Calculated properties

Task: estimate the RPBE ΔSCF on r2SCAN+rVV10 geometries result for a surface Ir atom (bonded to H and 9 Ir, and to Si of the adsorbate; 1.1 Å below the adsorbate-free surface's top heavy atom; one of 2 alike) beside reacted SiH3 (split into Si (on Ir and O), OH (with O from the slab, with no bond to the surface) and 2 × H (on Ir)) on 0.25 ML O(fcc)/Ir(111)-(2×2) (adsorbate coverage of 0.98 per nm²) (remark: its lab check passed, but had no case like this; other products may be lower).
Answer: Fermi-referenced Ir 4f7/2 XPS binding energy calibrated to a single measured peak 60.66 eV and Ir 4f7/2 chemical shift referenced to the substrate's own Ir 4f7/2 line -0.15 eV